Calculations on SnBiKCl₆ in P4₂nm with r²SCAN+rVV10 yield an average volume per atom of 32.3 A^3/atom.
With r2SCAN meta-GGA, we obtain for Fe₆Ti₅Zr in Cmmm a heat of formation of -0.16 eV atom⁻¹.
With r2SCAN meta-GGA, we obtain for Mn2Co4Zn2C in I4/mmm a reflectance at 450 nm of 51 %, a reflectance at 550 nm of 57 %, a reflectance at 633 nm of 54 % and a reflectance at 650 nm of 54 %.
Calculations on HfIr in Cmcm with r2SCAN meta-GGA yield a ⟨V_Bader⟩(Hf) of 12.5 Å3 and a ⟨V_Bader⟩(Ir) of 23.2 Å3.
With r2SCAN meta-GGA, we obtain for Y12MgCu6 in Im-3 an imaginary dielectric function ε_2 (interband only) at 0.5 eV of 74, an imaginary dielectric function ε_2 (interband only) at 0.75 eV of 71, an imaginary dielectric function ε_2 (interband only) at 1 eV of 47, an imaginary dielectric function ε_2 (interband only) at 1.25 eV of 26, an imaginary dielectric function ε_2 (interband only) at 1.5 eV of 20 and an imaginary dielectric function ε_2 (interband only) at 2 eV of 15.
Calculations on HgPb₄Br₈ in C2/m with r²SCAN shifted to the HSE06 gap + SOC yield a refractive index extrapolated to infinite wavelength of 2.26, an optical dielectric constant of 5.11, a n(589 nm) of 2.51, a static electronic birefringence of 0.064, an optical anisotropy Δn (589 nm) of 0.120 and a lowest photon energy with direct absorption coefficient α_dir ≥ 1 μm⁻¹ of 2.16 eV.
Calculations on Bi₂Eu in Cmcm with r²SCAN+rVV10 yield a C11 of 72.5 GPa, a C12 of 22.2 GPa, a C13 of 43.7 GPa, a C22 of 64.2 GPa, a C23 of 27.1 GPa and a C33 of 78.7 GPa.
Calculations on Ca₄SbAsBr₂ in P2/m with r²SCAN+rVV10 yield an E_above_hull of 53 meV atom⁻¹, an energy of cohesion of 3.90 eV atom⁻¹, a D_calc of 3.62 g/cm3 and a formation enthalpy with spin-orbit coupling of -1.690 eV atom⁻¹.
With r2SCAN meta-GGA, we obtain for lutetium orthotantalate in P2₁/c a conduction-band effective mass of 1.90 mₑ.
With r2SCAN meta-GGA, we obtain for RhThH₄ in P2₁/m a heat of formation of -0.52 eV atom⁻¹.
With r²SCAN+U+rVV10, we obtain for ZrCoBr₆ in C2/c a magnitude of C_Q(Zr) of 0.785 MHz and a position of the highest-frequency peak in the zirconium NQR spectrum of 0.222 MHz.
With r2SCAN meta-GGA, we obtain for In₂Pd₂MgLi in P3̄m1 an EFG tensor eigenvalue V_zz for Li of 0.03 ×10²¹ V/m², an EFG tensor eigenvalue V_zz for Mg of 1.50 ×10²¹ V/m², an asymmetry parameter of the electric field gradient at Mg of 0.00, a magnitude of C_Q(Mg) of 7.20 MHz, a position of the highest-frequency peak in the magnesium NQR spectrum of 2.16 MHz and an EFG tensor eigenvalue V_zz for In of -3.60 ×10²¹ V/m².
With r²SCAN+rVV10, we obtain for Cs2PuBr4 in I4/mmm a Pu–Br nearest-neighbor distance of 2.90 Å and a Cs–Br nearest-neighbor distance of 3.53 Å.
Calculations on C₆H₁₀N₄O in P1̄ with r2SCAN meta-GGA yield a r2SCAN band gap without spin-orbit coupling of 4.23 eV.
With r²SCAN+rVV10, we obtain for Y₈SiAs₃Te₄ in R3̄m an imaginary dielectric function ε_2 (interband only) at 3 eV of 8.1 and an imaginary dielectric function ε_2 (interband only) at 5 eV of 10.
With r2SCAN meta-GGA, we obtain for ZrTi2Ni2Pd2As4 in Pm a modulus of rigidity of 63.6 GPa, a modulus of elasticity in tension of 166 GPa, a Poisson's ratio ν of 0.30, a D_calc of 7.65 g/cm3, a B of 141 GPa and a universal elastic anisotropy (A_U) of 0.12.
With r²SCAN+rVV10, we obtain for K4Np3ZrS8 in R-3m a net spin moment of 0.00 μB per atom.
With r2SCAN meta-GGA, we obtain for SrPt2In2 in P21/m a Pt 5d PDOS per atom integrated over occupied states of 9.2, a centroid of the occupied Pt 5d PDOS (E_F = 0) of -3.08 eV, an In 5s PDOS per atom integrated over occupied states of 1.3, a centroid of the occupied In 5s PDOS (E_F = 0) of -5.78 eV, an In 5p PDOS per atom integrated over occupied states of 2.2 and a centroid of the occupied In 5p PDOS (E_F = 0) of -3.03 eV.
Calculations on Pd2TiAl in P4/mmm with r2SCAN meta-GGA yield a Re(ε) at 633 nm of -2.8 and an imaginary part of the relative permittivity at 633 nm of 13.
Calculations on TiRuB in Pbam with r2SCAN meta-GGA yield an average volume per atom of 11.4 A^3/atom.
With r2SCAN meta-GGA, we obtain for Fe₆YbGe₆ in P6/mmm a calculated band gap including spin-orbit coupling of 0.00 eV.
Calculations on CrGeOS in Amm2 with r²SCAN+rVV10 yield a ⟨V_Bader⟩(Cr) of 10.0 Å3, a ⟨V_Bader⟩(Ge) of 17.9 Å3, a ⟨V_Bader⟩(O) of 11.7 Å3 and a ⟨V_Bader⟩(S) of 20.2 Å3.
With r2SCAN meta-GGA, we obtain for CuAgZnAl in P4mm a Cu 3d PDOS per atom integrated over occupied states of 9.8, a centroid of the occupied Cu 3d PDOS (E_F = 0) of -4.08 eV, an Ag 4d PDOS per atom integrated over occupied states of 9.8, a centroid of the occupied Ag 4d PDOS (E_F = 0) of -5.93 eV, a Zn 3d PDOS per atom integrated over occupied states of 10 and a centroid of the occupied Zn 3d PDOS (E_F = 0) of -8.04 eV.
As measured, CsSb (P212121) has a band gap of 0.8 eV. Calculations on β-CsSb in P21/c with HSE06 hybrid DFT yield a calculated band-gap energy of 1.06 eV.
With r²SCAN+U, we obtain for USr₂NaF₈ in I4/mmm a heat of formation of -3.95 eV atom⁻¹.
With r2SCAN meta-GGA, we obtain for AlPtTb in Pnma (remark: metallic, and in good metals electrons carry most of the heat) a Pugh ratio (K/G) of 3.14, a longitudinal sound velocity of 4.02 km s⁻¹, a S-wave velocity V_S of 1.90 km s⁻¹, a mean sound velocity v_m of 2.14 km s⁻¹, a characteristic Debye temperature Θ of 236 K and a minimum lattice thermal conductivity κ_min of 0.60 W/(m·K).
With r2SCAN meta-GGA, we obtain for Bi₂AgF₈ in C2/m a ⟨V_Bader⟩(Ag) of 15.5 Å3, a ⟨V_Bader⟩(Bi) of 16.6 Å3 and a ⟨V_Bader⟩(F) of 13.1 Å3.
With r2SCAN meta-GGA, we obtain for CoMn₂Si in Pmmm an EFG tensor eigenvalue V_zz for Co of 4.84 ×10²¹ V/m², an asymmetry parameter of the electric field gradient at Co of 0.26, a magnitude of C_Q(Co) of 49.1 MHz, a position of the highest-frequency peak in the cobalt NQR spectrum of 10.5 MHz, an EFG tensor eigenvalue V_zz for Si of -1.61 ×10²¹ V/m² and an asymmetry parameter of the electric field gradient at Si of 0.28.
Calculations on Ag2SiSe3 in Cmc21 with r²SCAN+rVV10 yield a bulk elastic modulus of 47 GPa.
Calculations on ThCs₂Br₄Cl₂ in C2/m with r²SCAN+rVV10 yield a magnitude of C_Q(Th) of 1126 MHz, a position of the highest-frequency peak in the thorium NQR spectrum of 328 MHz, an EFG tensor eigenvalue V_zz for Br of 6.19 ×10²¹ V/m², an asymmetry parameter of the electric field gradient at Br of 0.58, a magnitude of C_Q(Br) of 46.2 MHz and a position of the highest-frequency peak in the bromine NQR spectrum of 24.4 MHz.
With r2SCAN meta-GGA, we obtain for ScIr6Si4 in P-6m2 a reflectance at 450 nm of 44 %, a reflectance at 550 nm of 49 %, a reflectance at 633 nm of 53 % and a reflectance at 650 nm of 53 %.
With r2SCAN meta-GGA, we obtain for NpO₅As in C2/c a net spin moment of 0.00 μB per atom.